DFT results

BuNH2 adsorbed on bare Mo(110), non-dissociative adsorption, θ = 0.89 nm⁻² | vdW-DF2 | shortest N_ads–Mo_surf bond distance 2.41 Å